germanium oxide (space group No. 56), (001) biaxial strain, ε = +3% by r2SCAN → electron band mass 0.38 mₑ
ordered PbZr₀.₅Ti₀.₅O₃ (space group No. 123) by PBEsol (remark: doubtful) → electron band mass 0.75 mₑ
ordered Ga₀.₅Al₀.₅P (space group No. 115), (100) biaxial strain, ε = -0.8% by LDA (remark: doubtful) → electron band mass 0.28 mₑ
Li8SrCaB4O12 (space group P2/m) by PBE+D3(BJ) → electron band mass 0.60 mₑ